We ran transition-state theory on r2SCAN+rVV10 on the reaction SiH3Cl(g) → SiH2Cl* + H* (dissociative adsorption) at two bonded surface atoms (bare Si and bare Si) on H-terminated Si(110) except at the reaction site (cell cross-section 1.25 nm² parallel to the surface) (remark: this method missed its lab check on barriers) and found that its log10 of the rate coefficient in s⁻¹ for crossing the barrier out of the adsorbed state at 800 °C is 11.3 and its log10 of the rate coefficient in s⁻¹ for crossing the barrier out of the adsorbed state at 1000 °C is 11.4.
When the reaction O-H* + Si(nPr)Cl3 → O-SiCl3* + C3H8 (first ligand exchange) on α-cristobalite SiO2(101) with 4.9 single silanols per nm² (1.63 nm² cell) is calculated with transition-state theory on ωB97M-V//r2SCAN+rVV10 (remark: r2SCAN+rVV10 missed its lab check on barriers), the log10 of the rate coefficient in s⁻¹ for crossing the barrier out of the adsorbed state at 300 °C is -6.0 and the log10 of the rate coefficient in s⁻¹ for crossing the barrier out of the adsorbed state at 400 °C is -3.5.
We ran transition-state theory on HSE06-D3(BJ)//r2SCAN+rVV10 on the etch step (*Ge)2(*GeCl)SiCl → the surface without it + SiCl2(g) (SiCl2 leaving, with its neighbour's Cl) on Si0.5Ge0.5(100)-2×1 with one Cl saturating the dangling bond of each dimer atom (at the Si that starts bonded to Cl at 2.04, Ge at 2.38, Ge at 2.39 and Ge at 2.46 Å, whose 2.39 Å bond breaks, whose 2.38 Å bond breaks, whose 2.46 Å bond breaks, 1.22 nm² cell) (remark: r2SCAN+rVV10 missed its lab check on barriers; for the first to leave a perfect terrace; one random arrangement of the alloy; the products lie above the transition state) and found that its log10 of the barrier-crossing rate constant in s⁻¹ at 25 °C is -48.6, its log10 of the barrier-crossing rate constant in s⁻¹ at 250 °C is -21.4 and its log10 of the barrier-crossing rate constant in s⁻¹ at 600 °C is -6.9.